First-principles data

[r2SCAN+D4] H4OPCl3 (P1, #1): ρ_calc = 1.65 g/cc, signed distance to the hull of all other phases (positive above) = 68 meV per atom
[r²SCAN] TiThGeO6 (Cm, #8): ρ_calc = 6.53 g/cc, signed distance to the hull of all other phases (positive above) = 40 meV per atom, cohesive energy Ec = 6.56 eV atom⁻¹
[GGA-PBE] GaBO3 (C2/c): ρ_calc = 5.09 g/cc, signed distance to the hull of all other phases (positive above) = 69 meV per atom, cohesive energy Ec = 5.67 eV atom⁻¹
[GGA-PBE] MgZrB2O6 (R-3, #148): ρ_calc = 3.80 g/cc, cohesive energy Ec = 6.68 eV atom⁻¹
[r2SCAN+rVV10] 2H-PbI2 (P-3m1, #164): ρ_calc = 6.03 g/cc, signed distance to the hull of all other phases (positive above) = -732 meV per atom, cohesive energy Ec = 2.74 eV atom⁻¹; vs lab value: density = 6.2 g/cm³ (hexagonal, layered), cohesive energy = 2.02 eV per atom (heats of formation)
[r²SCAN] TiNiS3 (R-3, #148): ρ_calc = 3.87 g/cc, cohesive energy Ec = 4.67 eV atom⁻¹
[HSEsol] InCdRbSb2 (I-4m2, #119): ρ_calc = 5.61 g/cc, signed distance to the hull of all other phases (positive above) = 34 meV per atom
[r²SCAN] ThFeS3 (Cmcm, #63): ρ_calc = 6.39 g/cc, cohesive energy Ec = 5.47 eV atom⁻¹
[vdW-DF-cx] Pd3Te4 (R-3m, #166): ρ_calc = 8.58 g/cc, Fermi-level density of states = 0.40 per eV per atom
[r²SCAN] NiNa2O2 (Cmc21, #36): ρ_calc = 3.90 g/cc, signed distance to the hull of all other phases (positive above) = -54 meV per atom, cohesive energy Ec = 3.88 eV atom⁻¹
[r²SCAN] NbLuN2 (P63/mmc, #194), ISPIN = 1: ρ_calc = 10.55 g/cc, cohesive energy Ec = 6.83 eV atom⁻¹
[r2SCAN+rVV10] AgTlO2 (R-3m, #166): ρ_calc = 8.91 g/cc, signed distance to the hull of all other phases (positive above) = 4 meV per atom, cohesive energy Ec = 3.39 eV atom⁻¹
[GGA-PBE] Mo4HfGe3 (Ima2, #46): ρ_calc = 10.17 g/cc, signed distance to the hull of all other phases (positive above) = 56 meV per atom, cohesive energy Ec = 5.59 eV atom⁻¹, Fermi-level density of states = 0.58 per eV per atom
[r²SCAN] ScB2O4F (Amm2): ρ_calc = 2.79 g/cc, signed distance to the hull of all other phases (positive above) = 71 meV per atom, cohesive energy Ec = 6.65 eV atom⁻¹
[GGA-PBE] Al4Ni3Y2Si6 (I4/mmm, #139): ρ_calc = 4.34 g/cc, signed distance to the hull of all other phases (positive above) = 66 meV per atom, cohesive energy Ec = 4.76 eV atom⁻¹, Fermi-level density of states = 0.25 per eV per atom
[r²SCAN] Au7K2As4 (C2, #5): ρ_calc = 8.44 g/cc, signed distance to the hull of all other phases (positive above) = 35 meV per atom, cohesive energy Ec = 3.08 eV atom⁻¹, Fermi-level density of states = 0.06 per eV per atom
[r²SCAN] Pa2RbCsSe6 (Fm-3m, #225): ρ_calc = 5.74 g/cc
[r2SCAN+rVV10] HfCu2Te3 (C2/m, #12): ρ_calc = 7.70 g/cc, signed distance to the hull of all other phases (positive above) = 87 meV per atom, cohesive energy Ec = 4.20 eV atom⁻¹, Fermi-level density of states = 0.06 per eV per atom
[r2SCAN+rVV10] TlAgPdBr6 (R3): ρ_calc = 6.06 g/cc, signed distance to the hull of all other phases (positive above) = 41 meV per atom, cohesive energy Ec = 2.57 eV atom⁻¹
[r²SCAN] Ni2Mg15Ce2 (Cmmm, #65): ρ_calc = 2.96 g/cc, signed distance to the hull of all other phases (positive above) = 30 meV per atom, cohesive energy Ec = 2.32 eV atom⁻¹, Fermi-level density of states = 0.62 per eV per atom
[r²SCAN] OsV5Si2 (P-4m2, #115): ρ_calc = 8.16 g/cc, signed distance to the hull of all other phases (positive above) = -65 meV per atom, cohesive energy Ec = 5.72 eV atom⁻¹, Fermi-level density of states = 0.46 per eV per atom
[r²SCAN] Ti4B4O (Pmmm, #47), ISPIN = 1: ρ_calc = 4.78 g/cc, cohesive energy Ec = 6.54 eV atom⁻¹, Fermi-level density of states = 0.338 per eV per atom
[GGA-PBE] Bi12HgFe4 (Im-3, #204): ρ_calc = 10.67 g/cc, signed distance to the hull of all other phases (positive above) = 204 meV per atom, cohesive energy Ec = 2.75 eV atom⁻¹, Fermi-level density of states = 0.95 per eV per atom
[GGA-PBE] AlAgSi2S6 (P-4n2, #118): ρ_calc = 2.60 g/cc, signed distance to the hull of all other phases (positive above) = 39 meV per atom, cohesive energy Ec = 4.02 eV atom⁻¹
[GGA-PBE] IrBaSi (P213, #198): ρ_calc = 8.02 g/cc, signed distance to the hull of all other phases (positive above) = 56 meV per atom, cohesive energy Ec = 5.25 eV atom⁻¹, Fermi-level density of states = 0.76 per eV per atom
[GGA-PBE] Ge2SiO6 (I-42d, #122): ρ_calc = 3.07 g/cc, signed distance to the hull of all other phases (positive above) = 12 meV per atom, cohesive energy Ec = 5.40 eV atom⁻¹
[r²SCAN] Ti3ScCN3 (Pm-3m, #221): ρ_calc = 5.02 g/cc, signed distance to the hull of all other phases (positive above) = 14 meV per atom, cohesive energy Ec = 6.78 eV atom⁻¹, Fermi-level density of states = 0.31 per eV per atom
[r2SCAN+D4] B2H5Cl (P21, #4): ρ_calc = 1.01 g/cc
[r²SCAN] MnTe2 (Fd-3m, #227): ρ_calc = 6.13 g/cc, signed distance to the hull of all other phases (positive above) = 7 meV per atom, cohesive energy Ec = 2.99 eV atom⁻¹, Fermi-level density of states = 0.37 per eV per atom; vs lab value: MnTe2 (Pa-3): density = 6.15 g/cm³ (from lattice constant)
[GGA-PBE] cubic CsSrCl3 (Pm-3m): ρ_calc = 2.90 g/cc, cohesive energy Ec = 3.67 eV atom⁻¹
[r²SCAN] Y9Cu (P4/mmm): ρ_calc = 4.64 g/cc, signed distance to the hull of all other phases (positive above) = 62 meV per atom, cohesive energy Ec = 4.08 eV atom⁻¹, Fermi-level density of states = 0.86 per eV per atom
[r²SCAN] SiO2 (Cmc21, #36): ρ_calc = 1.95 g/cc, signed distance to the hull of all other phases (positive above) = 13 meV per atom, cohesive energy Ec = 6.46 eV atom⁻¹; vs lab value: SiO2 (phase not stated): density = 2.65 g/cm³ (crystalline), cohesive energy = 445.8 kcal/mol (atomization enthalpy of polymeric solid)